First-principles data

Mg$_{3}$Cd$_{2}$ZnTe$_{6}$ (P$\bar{4}$m2), substitutional Bi impurity at the Te site (site 2 of 3), sublattice concentration 1/24 | SCAN+rVV10 | theoretical HOMO-LUMO energy gap ΔE$_{HL}$: 0.000 eV
CdZnSnO$_{4}$ (Pmma), substitutional Cl impurity at the O site (5-fold site), doped with 12.5% chlorine | WC | theoretical HOMO-LUMO energy gap ΔE$_{HL}$: 0.000 eV
Na$_{2}$MgAlF$_{7}$ weberite, substitutional O impurity at the F site (next to 1 Al), sublattice concentration 1/28 | vdW-DF-cx | theoretical HOMO-LUMO energy gap ΔE$_{HL}$: 0.539 eV
SnSi3 (P1), neutral Sn vacancy (site 2 of 2), 32-atom cell | HSE | theoretical HOMO-LUMO energy gap ΔE$_{HL}$: 0.000 eV
Cd$_{3}$Zn$_{3}$SeTe$_{5}$ (P1), substitutional Ag impurity at the Cd site (site 2 of 3), sublattice concentration 1/6 | SOGGA | theoretical HOMO-LUMO energy gap ΔE$_{HL}$: 0.000 eV
scrutinyite (plumbic oxide) | vdW-DF3-opt1 | theoretical HOMO-LUMO energy gap ΔE$_{HL}$: 0.000 eV
MgZnBi, 2D sheet | vdW-DF2 | theoretical HOMO-LUMO energy gap ΔE$_{HL}$: 0.000 eV
In2GaN3 (C2221), C substituting for N (next to 1 Ga and 3 In), 1 in 12 | GGA-PBEsol | theoretical HOMO-LUMO energy gap ΔE$_{HL}$: 0.000 eV
Nb$_{2}$CuAl$_{3}$ (R$\bar{3}$m) | DFT-LDA | theoretical HOMO-LUMO energy gap ΔE$_{HL}$: 0.000 eV
CdSn5O6 (P1), Sb substituting for Sn (site 3 of 5), 1 in 15 | HSE06+D3(BJ) | theoretical HOMO-LUMO energy gap ΔE$_{HL}$: 0.000 eV
niobium diarsenide (C2/m), substitutional Bi impurity at the As site (8-fold site), sublattice concentration 1/24 | BEEF-vdW | theoretical HOMO-LUMO energy gap ΔE$_{HL}$: 0.000 eV
BeAcGeH (P3m1), neutral Ge-on-Be antisite, 36-atom cell | DD-RSH-CAM | theoretical HOMO-LUMO energy gap ΔE$_{HL}$: 0.079 eV
SrRu$_{2}$O$_{6}$ (P$\bar{3}$1m) | B3LYP (remark: doubtful: the cells may be in different spin or electronic states, so their differences needn't come from the stated change) | theoretical HOMO-LUMO energy gap ΔE$_{HL}$: 0.651 eV
In$_{6}$Al$_{2}$As$_{7}$Sb (P3m1), substitutional Ge impurity at the As site (site 4 of 7), doped with 3.57% germanium | HSE | theoretical HOMO-LUMO energy gap ΔE$_{HL}$: 0.000 eV
K₂NaSbCl₆ (R3, rhombohedral), radium-for-potassium substitution (Ra_K) (site 2 of 2), 1 of 8 replaced | r²SCAN0 (remark: doubtful: the k-mesh, or the interpolation on it, may be too coarse) | theoretical HOMO-LUMO energy gap ΔE$_{HL}$: 0.469 eV
CuV$_{2}$F$_{12}$, substitutional O impurity at the F site (site 6 of 6) in a sheet, doped with 2.08% oxygen | r²SCAN+rVV10 | theoretical HOMO-LUMO energy gap ΔE$_{HL}$: 0.464 eV
CdHg3Te4 (P-4m2), Au substituting for Hg (site 2 of 2), 1 in 12 | HSE | theoretical HOMO-LUMO energy gap ΔE$_{HL}$: 0.000 eV
La$_{5}$Y$_{3}$S$_{8}$ (R$\bar{3}$m), substitutional P impurity at the S site (next to 3 La and 3 Y), doped with 6.25% phosphorus | HSE | theoretical HOMO-LUMO energy gap ΔE$_{HL}$: 0.000 eV
In$_{2}$AlBSb$_{4}$ (Pmm2) | r²SCAN+SOC | theoretical HOMO-LUMO energy gap ΔE$_{HL}$: 0.000 eV
MgHfIr$_{2}$ (P4/mmm), substitutional Zn impurity at the Mg site, sublattice concentration 1/8 | GGA-PBEsol | theoretical HOMO-LUMO energy gap ΔE$_{HL}$: 0.000 eV
orthorhombic CaZrO3 (Pnma), Sr substituting for Zr, 1 in 8 | LC-ωPBE | theoretical HOMO-LUMO energy gap ΔE$_{HL}$: 7.768 eV | net spin magnetization integrated over the cell: 2 Bohr magnetons | maximum local spin moment: 0.824 Bohr magnetons
B-diniobium pentoxide, substitutional Y impurity at the Nb site, doped with 25% yttrium | DSH | theoretical HOMO-LUMO energy gap ΔE$_{HL}$: 3.184 eV | net spin magnetization integrated over the cell: 2 Bohr magnetons | maximum local spin moment: 0.891 Bohr magnetons
ZrSnS$_{3}$Se (P3m1), substitutional Sb impurity at the Sn site (site 1 of 2), sublattice concentration 1/6 | HSE06+D3(BJ) (remark: doubtful: the run may have ended in a false, metastable or unconverged electronic or spin state) | theoretical HOMO-LUMO energy gap ΔE$_{HL}$: 0.000 eV | net spin magnetization integrated over the cell: 0.500 Bohr magnetons | maximum local spin moment: 0.088 Bohr magnetons
K₂ThF₆ (P6̄2m, hexagonal), oxygen-for-fluorine substitution (O_F) (10-fold site), doped with 8.33% oxygen | B1WC | theoretical HOMO-LUMO energy gap ΔE$_{HL}$: 3.318 eV | net spin magnetization integrated over the cell: 1 Bohr magnetons | maximum local spin moment: 0.735 Bohr magnetons